{"formula": "hexagonal iridium", "sg": "P63/mmc, no. 194", "xc": "r²SCAN", "interband ε2 (3 eV)": 18, "interband ε2 (5 eV)": 8.7}
{"formula": "tetragonal Ga1 Ge3 Pt4 Y2", "sg": "P-4m2, no. 115", "xc": "r²SCAN", "interband ε2 (0.5 eV)": 64, "interband ε2 (0.75 eV)": 38, "interband ε2 (1 eV)": 27, "interband ε2 (1.25 eV)": 23, "interband ε2 (1.5 eV)": 17, "interband ε2 (2 eV)": 11}
{"formula": "hexagonal As1 Ca1 H2 Ni1", "sg": "P63/mmc, no. 194", "xc": "r²SCAN", "interband ε2 (0.5 eV)": 9.0, "interband ε2 (0.75 eV)": 16, "interband ε2 (1 eV)": 23, "interband ε2 (1.25 eV)": 17, "interband ε2 (1.5 eV)": 8.2, "interband ε2 (2 eV)": 8.8}
{"formula": "rhombohedral Al1 Ca1 Ga2 Pt4", "sg": "R-3m, no. 166", "xc": "r²SCAN", "interband ε2 (0.5 eV)": 47, "interband ε2 (0.75 eV)": 49, "interband ε2 (1 eV)": 36, "interband ε2 (1.25 eV)": 22, "interband ε2 (1.5 eV)": 20, "interband ε2 (2 eV)": 15}
{"formula": "tetragonal B2 Ni1 Ru1 Y1", "sg": "I-4m2, no. 119", "xc": "r²SCAN", "interband ε2 (0.5 eV)": 28, "interband ε2 (0.75 eV)": 42, "interband ε2 (1 eV)": 23, "interband ε2 (1.25 eV)": 16, "interband ε2 (1.5 eV)": 18, "interband ε2 (2 eV)": 20}
{"formula": "rhombohedral Al4 Ir1 Ni2 Pd1", "sg": "R-3m, no. 166", "xc": "r²SCAN", "interband ε2 (3 eV)": 10, "interband ε2 (5 eV)": 6.8}
{"formula": "tetragonal Au3 Ba2 Pd1 Sn4", "sg": "P-4m2, no. 115", "xc": "r²SCAN", "interband ε2 (0.5 eV)": 52, "interband ε2 (0.75 eV)": 33, "interband ε2 (1 eV)": 25, "interband ε2 (1.25 eV)": 25, "interband ε2 (1.5 eV)": 17, "interband ε2 (2 eV)": 13}
{"formula": "monoclinic In2 Mg3 Sr1", "sg": "C2/m, no. 12", "xc": "r²SCAN", "interband ε2 (3 eV)": 12, "interband ε2 (5 eV)": 2.4}
{"formula": "monoclinic Ag1 Si4 Zr4", "sg": "C2/m, no. 12", "xc": "r²SCAN", "interband ε2 (0.5 eV)": 27, "interband ε2 (0.75 eV)": 33, "interband ε2 (1 eV)": 34, "interband ε2 (1.25 eV)": 30, "interband ε2 (1.5 eV)": 25, "interband ε2 (2 eV)": 18}
{"formula": "Cr2Ni9Ge", "sg": "P4/mmm", "xc": "r²SCAN", "interband ε2 (0.5 eV)": 109, "interband ε2 (0.75 eV)": 56, "interband ε2 (1 eV)": 49, "interband ε2 (1.25 eV)": 44, "interband ε2 (1.5 eV)": 43, "interband ε2 (2 eV)": 29}
{"formula": "orthorhombic Rh1 Si3 Zr1", "sg": "Cmmm, no. 65", "xc": "r²SCAN", "interband ε2 (3 eV)": 15, "interband ε2 (5 eV)": 12}
{"formula": "hexagonal Cu3 Pd2 Y1", "sg": "P6/mmm, no. 191", "xc": "r²SCAN", "interband ε2 (0.5 eV)": 148, "interband ε2 (0.75 eV)": 73, "interband ε2 (1 eV)": 32, "interband ε2 (1.25 eV)": 19, "interband ε2 (1.5 eV)": 14, "interband ε2 (2 eV)": 14}
{"formula": "tetragonal Ag3 Al4 In1 Sr2", "sg": "P-4m2, no. 115", "xc": "r²SCAN", "interband ε2 (0.5 eV)": 90, "interband ε2 (0.75 eV)": 39, "interband ε2 (1 eV)": 21, "interband ε2 (1.25 eV)": 18, "interband ε2 (1.5 eV)": 18, "interband ε2 (2 eV)": 17}
{"formula": "TiPd9Sb2", "sg": "P4/mmm", "xc": "r²SCAN", "interband ε2 (3 eV)": 17, "interband ε2 (5 eV)": 7.2}
{"formula": "rhombohedral Cu2 Ga4 Pd1 Y1", "sg": "R-3m, no. 166", "xc": "r²SCAN", "interband ε2 (3 eV)": 16, "interband ε2 (5 eV)": 7.6}
{"formula": "orthorhombic Ca1 Pd6 Pt6", "sg": "Immm, no. 71", "xc": "r²SCAN", "interband ε2 (3 eV)": 13, "interband ε2 (5 eV)": 5.4}
{"formula": "orthorhombic In2 Rh1 Zr1", "sg": "Cmcm, no. 63", "xc": "r²SCAN", "interband ε2 (3 eV)": 13, "interband ε2 (5 eV)": 8.1}
{"formula": "Ca6TaO8", "sg": "Fm-3m", "xc": "r²SCAN", "interband ε2 (0.5 eV)": 0.43, "interband ε2 (0.75 eV)": 0.45, "interband ε2 (1 eV)": 0.68, "interband ε2 (1.25 eV)": 0.74, "interband ε2 (1.5 eV)": 1.1, "interband ε2 (2 eV)": 0.01}
{"formula": "rhombohedral ordered Mg0.5Zn0.5TiPt2", "sg": "R-3m, no. 166", "xc": "r²SCAN", "interband ε2 (0.5 eV)": 80, "interband ε2 (0.75 eV)": 49, "interband ε2 (1 eV)": 22, "interband ε2 (1.25 eV)": 18, "interband ε2 (1.5 eV)": 14, "interband ε2 (2 eV)": 13}
{"formula": "rhombohedral Al1 Ba1 In4 Mg2", "sg": "R-3m, no. 166", "xc": "r²SCAN", "interband ε2 (0.5 eV)": 109, "interband ε2 (0.75 eV)": 88, "interband ε2 (1 eV)": 39, "interband ε2 (1.25 eV)": 32, "interband ε2 (1.5 eV)": 31, "interband ε2 (2 eV)": 23}
{"formula": "orthorhombic Cd1 In2 Na1", "sg": "Cmcm, no. 63", "xc": "r²SCAN", "interband ε2 (3 eV)": 12, "interband ε2 (5 eV)": 2.0}
{"formula": "orthorhombic Co1 Ga2 In1", "sg": "Cmcm, no. 63", "xc": "r²SCAN", "interband ε2 (0.5 eV)": 54, "interband ε2 (0.75 eV)": 31, "interband ε2 (1 eV)": 21, "interband ε2 (1.25 eV)": 19, "interband ε2 (1.5 eV)": 25, "interband ε2 (2 eV)": 29}
{"formula": "tetragonal Al1 Ga2", "sg": "P4/mmm, no. 123", "xc": "r²SCAN", "interband ε2 (3 eV)": 18, "interband ε2 (5 eV)": 2.4}
{"formula": "trigonal Ag1 Au6 Ca2", "sg": "P-3m1, no. 164", "xc": "r²SCAN", "interband ε2 (0.5 eV)": 90, "interband ε2 (0.75 eV)": 55, "interband ε2 (1 eV)": 30, "interband ε2 (1.25 eV)": 21, "interband ε2 (1.5 eV)": 23, "interband ε2 (2 eV)": 10}
{"formula": "orthorhombic Ba3 Ge4 Pd4", "sg": "Immm, no. 71", "xc": "r²SCAN", "interband ε2 (3 eV)": 7.2, "interband ε2 (5 eV)": 5.9}
{"formula": "cubic B1 In1 Ti3", "sg": "Pm-3m, no. 221", "xc": "r²SCAN", "interband ε2 (0.5 eV)": 38, "interband ε2 (0.75 eV)": 15, "interband ε2 (1 eV)": 13, "interband ε2 (1.25 eV)": 12, "interband ε2 (1.5 eV)": 20, "interband ε2 (2 eV)": 26}
{"formula": "tetragonal In1 Rh1 Sc2", "sg": "P4/mmm, no. 123", "xc": "r²SCAN", "interband ε2 (0.5 eV)": 36, "interband ε2 (0.75 eV)": 25, "interband ε2 (1 eV)": 24, "interband ε2 (1.25 eV)": 28, "interband ε2 (1.5 eV)": 23, "interband ε2 (2 eV)": 15}
{"formula": "monoclinic P1 Pt1 Se4", "sg": "C2/m, no. 12", "xc": "r2SCAN+rVV10", "interband ε2 (0.5 eV)": 9.5, "interband ε2 (0.75 eV)": 7.3, "interband ε2 (1 eV)": 4.4, "interband ε2 (1.25 eV)": 7.9, "interband ε2 (1.5 eV)": 10, "interband ε2 (2 eV)": 11}
{"formula": "orthorhombic La3 Si1 Te2", "sg": "Immm, no. 71", "xc": "r2SCAN+rVV10", "interband ε2 (0.5 eV)": 1.3, "interband ε2 (0.75 eV)": 0.54, "interband ε2 (1 eV)": 2.1, "interband ε2 (1.25 eV)": 6.2, "interband ε2 (1.5 eV)": 7.3, "interband ε2 (2 eV)": 6.6}
{"formula": "SrAu10Bi", "sg": "Pmmm", "xc": "r²SCAN", "interband ε2 (3 eV)": 10, "interband ε2 (5 eV)": 5.3}
{"formula": "Ni2Ir", "sg": "P-3m1", "xc": "r²SCAN", "interband ε2 (0.5 eV)": 85, "interband ε2 (0.75 eV)": 59, "interband ε2 (1 eV)": 47, "interband ε2 (1.25 eV)": 43, "interband ε2 (1.5 eV)": 40, "interband ε2 (2 eV)": 27}
{"formula": "CuPdSe4", "sg": "C2/m", "xc": "r²SCAN", "interband ε2 (3 eV)": 7.6, "interband ε2 (5 eV)": 2.8}